Computed values

Compound; Case; Functional; d_min(O–Mo), adsorbate O to surface Mo [Å]
O atom adsorbed on Mo(110) at an I precoverage of 6.2 nm⁻²; supercell area of 1.12 nm²; rev-vdW-DF2; 2.03